Computed values

Ta3Al5 (space group Pmmm, No. 47), neutral Al-site vacancy (site 1 of 4), supercell size: 32 atoms by r²SCAN => density of states within about 0.4 eV of the Fermi energy 0.452 states/eV per atom
TaW2MoS8 (space group Pmm2), Sb substituting for W (site 1 of 2), 1 in 4 by GGA-PBE => density of states within about 0.4 eV of the Fermi energy 0.182 states/eV per atom
LiFe2ZnAs2 (space group P4mm) by WC => density of states within about 0.4 eV of the Fermi energy 0.626 states/eV per atom
TiMoSe4 (space group P-6m2, No. 187), Ta-for-Mo substitution, 1 of 4 replaced by GFN1-xTB (tight binding) (remark: doubtful: it relaxed to a cell whose proportions differ from the given one's by over 8%) => density of states within about 0.4 eV of the Fermi energy 0.743 states/eV per atom
Sr2TiNbO6 (space group I4/m), La substituting for Sr, 1 in 6 by vdW-DF2 => density of states within about 0.4 eV of the Fermi energy 0.260 states/eV per atom
alpha-MoB, (110) surface, film 6.5 angstroms in thickness by r²SCAN => density of states within about 0.4 eV of the Fermi energy 0.449 states/eV per atom
Ga4AlN3P2 (space group R3m, No. 160) by r²SCAN+D3(BJ) => density of states within about 0.4 eV of the Fermi energy 0.042 states/eV per atom
Ta2WSi6 (space group C222) by GGA-PBE => density of states within about 0.4 eV of the Fermi energy 0.280 states/eV per atom
InB2P2As (space group I-4m2, No. 119), C-for-P substitution, 1 of 10 replaced by WC => density of states within about 0.4 eV of the Fermi energy 0.127 states/eV per atom
RuIrO4 (space group P-421m, No. 113) by GGA-PBEsol => density of states within about 0.4 eV of the Fermi energy 0.489 states/eV per atom
Ca3ZnCu2O6 (space group P2/m, No. 10), neutral Zn antisite on the Cu site, supercell size: 24 atoms by GGA-PBE => density of states within about 0.4 eV of the Fermi energy 0.134 states/eV per atom
Ti2Nb2CN3 (space group I4/mmm), P substituting for N (next to 2 Nb and 4 Ti), 1 in 12 by GGA-PBE => density of states within about 0.4 eV of the Fermi energy 0.419 states/eV per atom
Al (space group Fm-3m, No. 225), neutral O at an interstitial site, supercell size: 27 atoms by GGA-PBEsol => density of states within about 0.4 eV of the Fermi energy 0.378 states/eV per atom
ZrWN2 (space group P-6m2, No. 187) by GGA-PBEsol => density of states within about 0.4 eV of the Fermi energy 0.378 states/eV per atom
bcc Na by GGA-PBE => density of states within about 0.4 eV of the Fermi energy 0.468 states/eV per atom
face-centered cubic Zr by GGA-PBE => density of states within about 0.4 eV of the Fermi energy 1.395 states/eV per atom
NbWAlC (space group P63mc), neutral Al-on-W antisite, 32-atom cell by GGA-PBE => density of states within about 0.4 eV of the Fermi energy 0.429 states/eV per atom
TiZr2N3 (space group P-3m1, No. 164) by optB88-vdW => density of states within about 0.4 eV of the Fermi energy 0.369 states/eV per atom
ordered Sn0.5Ge0.5 (space group P-3m1, No. 164) by r²SCAN => density of states within about 0.4 eV of the Fermi energy 0.048 states/eV per atom
RhCo3 (space group P-6m2, No. 187), Pd-for-Rh substitution, Pd doping level: 25% by r²SCAN => density of states within about 0.4 eV of the Fermi energy 0.813 states/eV per atom, spin polarization near EF -58.44 %, net magnetic moment of the simulation cell (spin only) 23.72 μB, largest on-site spin moment 1.932 μB
AuCuSnBi (space group Pmm2) by vdW-DF => density of states within about 0.4 eV of the Fermi energy 0.428 states/eV per atom
ε-HfH2 (space group I4/mmm, No. 139) by r²SCAN+rVV10 => density of states within about 0.4 eV of the Fermi energy 0.186 states/eV per atom
AgAu7 (space group Fm-3m, No. 225), neutral Ag-site vacancy, supercell size: 32 atoms by GGA-PBE => density of states within about 0.4 eV of the Fermi energy 0.290 states/eV per atom
Ir2ZnSi2 (space group P-3m1, No. 164), neutral Si-site vacancy, supercell size: 30 atoms by GGA-PBE => density of states within about 0.4 eV of the Fermi energy 0.354 states/eV per atom